DFT results

At the SevenNet-l3i5 (machine-learned potential) level, AgInSO in P2/m (remark: doubtful: the cell and its end members may not have kept one structure) shows a ΔE_mix vs. R-3m AgInO2 and R-3m AgInS2 of 96.10 meV atom⁻¹.